Simulation summary

LAK gives LiLaPd [P-62m, hexagonal] (remark: doubtful: it includes the strain energy of another functional's geometry) a formation energy of -0.52 eV/atom.

DFT-PBEsol gives Hf3Si4C2Ge5 [R3m, rhombohedral] a volume of 18.2 Å³/atom.